Calculated properties

With rev-vdW-DF2 with spin-orbit coupling, we obtain for a 6-layer WS2 film with stacking AbA BcB CaC BcB CaC AbA, lettered from the bottom (site letters run upward through the stack, cations lowercase and anions uppercase) (remark: not checked against measurements) a valence band maximum relative to the vacuum above (at Γ) of -5.423 eV, a share of the valence band maximum on layer 1 from the bottom of 1 %, a share of the valence band maximum on layer 2 from the bottom of 10 %, a share of the valence band maximum on layer 3 from the bottom of 26 %, a share of the valence band maximum on layer 4 from the bottom of 29 % and a share of the valence band maximum on layer 5 from the bottom of 26 %. Calculations on chromium incorporated on the indium sublattice in zinc-blende InAs [F-43m] (defect charge +1, spin moment 2 μ_B, phonon-electron scattering not included) with r2SCAN + T-matrix and Boltzmann transport (remark: this method missed its lab check on dopants that give free carriers; the defect's scattering is probably a little low; leaves out scattering by the defect's spin or reorientation; the host's gap nearly or wholly closes in this functional) yield a threshold defect concentration (lowering the lattice thermal conductivity at 300 K by 10%) of 1.7e+19 cm⁻³ and a threshold defect concentration (lowering the lattice thermal conductivity at 300 K by 50%) of 2.7e+20 cm⁻³. With PBEsol ΔSCF on r2SCAN+rVV10 geometries, we obtain for a C atom (in C2H5; bonded to 3 H and C) of the adsorbed product of the step ZnEt2 → ZnEt* + Et* on bare w-ZnO(10-10) (θ = 0.75 nm⁻²) (remark: not checked against measurements; the product may have lower forms) a core-level C 1s binding-energy shift (relative to C bonded to 3 H and C in gaseous ZnEt2) of -1.04 eV. With DFT (r2SCAN), we obtain for S at the coincidence interface of Mo(110) with N-terminated WC-type TaN(0001) (one solute atom per 1.05 nm², matched at 15:14 surface cells, rotated by 0.4°, TaN strained by 1.4% and -0.7%) (remark: not checked against measurements; an idealized interface, with no sites tried inside the TaN) a segregation energy from a substitutional site in bulk Mo (negative if bound) (most stable site) of -0.93 eV. Calculations on an O atom (bonded to 2 In and 2 Zn; 2.63 Å from the defect) at interstitial H (charge -1; as H on metal; nearest metals In at 2.0 Å, In at 2.1 Å, In at 2.8 Å, In at 3.0 Å and Zn at 3.0 Å) in amorphous ternary oxide containing indium and zinc in a mole ratio of 2 to 1 with HSE06 on r2SCAN geometries (remark: such values missed their lab check; a learned potential made the glass; usually not the lowest form at this charge; includes a lasting rearrangement of the glass) yield a quadrupole coupling C_Q of ¹⁷O of 2.98 MHz. Calculations on a pair made of yttrium incorporated on the aluminum sublattice and yttrium incorporated on the aluminum sublattice in corundum (Al2O3) (Q = +2, S = 1, ~C1) with PBEsol on HSE06 geometries yield a net spin on all the Al atoms of -0.02 electrons, a net spin on all the O atoms of 2.00 electrons and a net spin on all the Y atoms of 0.02 electrons. With hybrid DFT (HSE06), we obtain for a pair made of a nitrogen-site vacancy and beryllium incorporated on the aluminum sublattice in 2H-AlN (charge -1, spin 1/2, about Cs symmetry, nucleus: N with 4 Al at 1.86 to 1.94 Å, 4.78 Å from the atom with the most spin, mean of 2 alike) (remark: the sign means little, as η is near 1) a quadrupole coupling eQVzz/h of ¹⁴N of 0.20 MHz and a field-gradient asymmetry η of 0.98. With DFT (r2SCAN), we obtain for an O atom (bonded to 3 In and 1 Ga; 3.04 Å from the defect) at interstitial H (charge -1; as a hydroxyl; nearest metals Ga at 2.5 Å, In at 2.7 Å, Ga at 2.7 Å, In at 2.9 Å and Ga at 3.1 Å) in amorphous 3:1:1 indium-gallium-zinc oxide (remark: not checked against measurements; a learned potential made the glass; it may ionize in a larger cell; metals trap two of the electrons, and in HSE06 such forms are almost never as stable as charge +1; includes a lasting rearrangement of the glass; without the cell's charged background, about 0.2 eV higher per unit of positive charge; with the core hole its sign may differ) an initial-state O 1s binding-energy shift (relative to its element's mean in the defect-free film) of 0.00 eV and an initial-state O 1s binding-energy shift (relative to the same atom without the defect) of 0.36 eV. With DFT (r2SCAN), we obtain for near-interfacial V_O defect with one H atom added, a-HfO2 on a-Al2O3 (distance from interface 1 into the amorphous Al2O3: 0.1 Å) (remark: one site in one model; a metastable level in HSE06; the passivant doesn't stay bonded at the defect; the same calculation in HSE06 missed its lab check) a transition level above valence band of amorphous HfO2 (+2/+1) of 1.22 eV. Calculations on a C atom (bonded to 3 H and N; one of 8 alike) of intact adsorbed Hf(NMe2)4 on p(2×2) asymmetric-dimer reconstruction of clean Ge(100) (θ = 0.78 nm⁻²) with HSE06 ΔSCF on r2SCAN+rVV10 geometries (remark: its lab check passed, but had no case like this) yield a core-level C 1s binding energy (from the vacuum level of the adsorbate-free surface, calibrated to one measured line) of 290.87 eV. With r2SCAN on HSE06 geometries, we obtain for a pair made of tin incorporated on the gallium sublattice and lithium incorporated on the gallium sublattice in beta-Ga2O3 [C2/m] (charge +1, spin 1, on the Ga site with 4 O at a mean 1.84 Å and the Ga site with 6 O at a mean 2.00 Å, about Cs symmetry, nucleus: O with 2 Ga at 1.89 to 2.01 Å and 1 Li at 1.93 Å, with the most spin, mean of 2 alike) (remark: in a test radical the isotropic part was over 25% off the all-electron value) an isotropic ¹⁷O hyperfine coupling a of -50.5 MHz and an axial ¹⁷O hyperfine coupling b (A∥ = a + 2b) of -57.9 MHz. Calculations on polar orthorhombic ZrO2 (space group 29) with cation-site Sc at 12.5% and compensating O vacancies on 3.12% of the O sublattice (0% biaxial strain relative to the polar phase's (001) plane, lowest-energy orientation for this phase, one Zr28Sc4O62 SQS cell) with DFT-PBEsol (remark: not checked against measurements) yield a calculated band gap (counting any defect levels) of 3.60 eV. Calculations on a single Sn atom adsorbed at the B step edge (triangular microfacet) of Pt(111) with transition-state theory on RPBE with PBEsol's prefactor (remark: the same calculation in r2SCAN+rVV10 missed its lab check on barriers; the program warned about an electronic state; the prefactor is assumed, and may be tenfold off) yield a rate per path of descending the step by exchange (25 °C) of 2.1 s⁻¹, a rate per path of descending the step by exchange (100 °C) of 530 s⁻¹, a rate per path of descending the step by exchange (250 °C) of 290000 s⁻¹ and a rate per path of descending the step by exchange (400 °C) of 9.4e+06 s⁻¹. With LAK ΔSCF on r2SCAN geometries, we obtain for a Ga atom (with a share of the trapped electrons; neighbours O at 1.85, 1.91 and 1.97 Å; nearest metal Zn at 2.51 Å; 4.21 Å from the defect) at interstitial H (charge -1; as a hydroxyl; nearest metals Ga at 2.4 Å, Ga at 2.6 Å, Zn at 2.6 Å, Ga at 2.7 Å and Zn at 2.9 Å) in amorphous ternary oxide containing gallium and zinc in a mole ratio of 5 to 1 (remark: not checked against measurements; a learned potential made the glass; metals trap two of the electrons; includes a lasting rearrangement of the glass; without the cell's charged background, about 0.2 eV higher per unit of positive charge) a core-level Ga 2p binding-energy shift (relative to its element's mean in the defect-free film) of -0.19 eV. Calculations on a pair made of a hydrogen interstitial and yttrium incorporated on the hafnium sublattice in ordered Hf0.5Zr0.5O2 [Pc] (polar orthorhombic phase, Hf and Zr in alternate (001) planes, charge -1, spin 1/2, about C1 symmetry, nucleus: Y with 7 O at 2.16 to 2.38 Å and 1 H at 2.41 Å, part of the defect, 3.39 Å from the atom with the most spin) with DD-PBE0 on HSE06 geometries (remark: this charge is never the stable one) yield a net spin on the atom (in its Voronoi cell) of 0.022 electrons. With r2SCAN+rVV10, we obtain for zinc blende GaN with Sr on 4.17% of the cation sites and Sn on 4.17% of the cation sites (stress-free, one quasi-random Ga44Sr2Sn2N48 cell) a volume per cation site of 23.55 Å³. Calculations on the elementary step AlClI2* → AlI2* + Cl* on the Al/Cu-terminated η2-CuAl(001) surface, with cell axes ordered b < c < a with optB88-vdW//rev-vdW-DF2 (remark: this method puts whole depositions too far uphill) yield a reaction energy (each species adsorbed separately) of 0.07 eV. Calculations on the gas-phase protolysis Ru(C2H5)Cp(CO)2 + HBr → RuCpBr(CO)2 + C2H6 with PW6B95-D3(BJ)//ωB97X-D3(BJ) (remark: the same calculation in ωB97M-V missed its lab check on activation energies) yield a transition-state enthalpy at 298 K (relative to the separated reactants, singlet path, step 2 of 2) of 31.3 kJ/mol. With r2SCAN on HSE06 geometries, we obtain for F on O's site next to F on O's site in MgO [Fm-3m] (charge +1, spin 1/2, about D2h symmetry, nucleus: O with 6 Mg at 2.09 to 2.14 Å, 2.09 Å from the atom with the most spin, mean of 4 alike) (remark: this charge is never the stable one) a net spin on the atom (in its Voronoi cell) of 0.033 electrons. With r2SCAN ΔSCF on HSE06 geometries, we obtain for a Ga atom (bonded to 3 N at 1.86 to 1.91 Å; 1.3 Å from the defect's centre; 1.0 Å into the GaN from the interface at the Ga face (0001) of GaN) at a Ga dangling bond (backed by three N) with added Cl (charge +2; 0.1 Å into the amorphous SiO2 from the interface at the Ga face (0001) of GaN) in a stack of SiO2 on polar GaN surfaces (remark: atoms' shifts narrowly missed their lab check; one small model of the interface; the passivant doesn't stay bonded at the defect; the defect has rebonded away from its first site) a core-level Ga 2p binding-energy shift (relative to the mean line inside the GaN without the defect) of 1.69 eV. With rev-vdW-DF2, we obtain for CH3CH2CH2C adsorbed on Al/Cu-terminated θ-CuAl2(101) a net Bader charge on the adsorbate of -1.56 e, a work function change on adsorption (one adsorbate per 1.41 nm²) of -0.21 eV and a highest harmonic wavenumber of the adsorbate of 3001 cm-1. With r2SCAN+rVV10, we obtain for polar orthorhombic (Pca21) Hf0.75Zr0.25O2 with Ti on 3.12% of the cation sites (zero stress, single Hf23Zr8TiO64 SQS, homogeneous polarization switching via Pbcm, O ions crossing the cation planes) (remark: this method missed its lab check; real films switch at far lower fields) an intrinsic coercive field from the path's steepest slope (forward) of 15.8 MV/cm and an intrinsic coercive field from the path's steepest slope (backward) of 15.9 MV/cm. With r2SCAN+rVV10, we obtain for Al,V-codoped polar orthorhombic HfO2 (Pca2₁) with 9.38% Al and 9.38% V on the cation sites (unstressed, one Hf26Al3V3O64 special quasi-random structure, single-domain, long axis labelled 1, positive 3 along the polarization relative to the fluorite parent phase) (remark: functionals disagree widely) a clamped-ion piezoelectric constant e33 of 0.49 C/m² and an internal-strain part of the piezoelectric constant e33 of -1.93 C/m². With ωB97M-V//ωB97X-D3(BJ), we obtain for the gas-phase dissociation PtCl2(tmeda)⁺ → PtCl2 + tmeda⁺ (tmeda: tetramethylethylenediamine) (remark: not checked against measurements) a dissociation energy at 0 K of 2.89 eV.